1. K3CrO4 (No. 42): HSE max abs(m) in Cr atomic spheres 0.78 μ_B
2. ZnS (P3m1): r²SCAN energy spacing of the two uppermost valence bands 0.00 eV
3. YIrGa (No. 62): r²SCAN Y 4d PDOS at E_F (states/eV/Y atom) 0.56, Ir 5d PDOS at E_F (states/eV/Ir atom) 0.40, Ga 4s PDOS at E_F (states/eV/Ga atom) 0.038, Ga 4p PDOS at E_F (states/eV/Ga atom) 0.50
4. Sr2Mo2N5 (Pmm2): r²SCAN (remark: metallic, and in good metals electrons carry most of the heat) Pugh's ductility index (B/G) 2.11, longitudinal speed of sound 5.47 km s⁻¹, transverse acoustic velocity 2.95 km s⁻¹, average elastic wave velocity v_m 3.29 km s⁻¹, Debye temperature θ_D 394 K, κ_ph,min 1.0 W/(m·K)